DFT results

When AlRu6Ti3Si2 in C2/m is calculated with DFT (r2SCAN), the net magnetic moment μ is 0.00 μB per atom.